Computed values

bare Ru(0001), surface Ru atom (bonded to 9 Ru, and to N of the adsorbate; 0.1 Å above the adsorbate-free surface's top heavy atom; one of 3 alike) beside intact adsorbed SiH(NMe2)3, coverage 0.99 per nm²
functional: r2SCAN+rVV10
remark: at best metastable, as a reacted form is lower
length of the shortest ruthenium–ruthenium bond: 2.63 Å
maximum bond distance r_max(Ru–Ru): 2.79 Å
d(Ru–N_ads): 2.23 Å